Computed values

aluminum nitride, complex of Al-site Mg and Al-site Ti (MgAl–TiAl), charge -1, spin 1/2, about Cs symmetry, nucleus: N with 3 Al at 1.87 Å and 1 Ti at 2.09 Å, 2.09 Å from the atom with the most spin by r2SCAN on HSE06 geometries => e²Qq/h (¹⁴N) 0.27 MHz, spin density integrated over the atom's Voronoi cell 0.032 electrons